Computed values

Task: estimate the r²SCAN result for Cu3Zn3Te2O12 (space group I213).
Answer: conduction-band density-of-states effective mass 6.0 m₀, effective DOS Nc (T = 300 K) 3.7e+20 cm⁻³, energy of the next same-spin conduction band above the lowest conduction band 0.03 eV, effective mass of a hole (m*h) 16 m₀, density-of-states mass md* for holes 9.4 m₀ and valence-band effective DOS at 300 K 7.2e+20 cm⁻³

Task: estimate the r²SCAN+rVV10 result for rhombohedral Pd-Pt-Bi compound PdPtBi6 (space group R-3, #148).
Answer: mean Bader charge on palladium atoms -0.54 e, mean Bader charge on platinum atoms -0.91 e and mean Bader charge on bismuth atoms 0.24 e

Q: What does r²SCAN give for ScIn(PO4)2 (space group I-4m2)?
A: The In quadrupolar coupling magnitude is 16.1 MHz and the highest ν_NQR(In) is 2.68 MHz.

Task: estimate the r²SCAN+rVV10 result for the 237Np Mössbauer parameters of monoclinic Cs3RbNp2Se6 (cesium rubidium neptunium selenide) (space group C2/m, #12).
Answer: Np Mössbauer isomer shift with respect to NpAl2 1 mm/s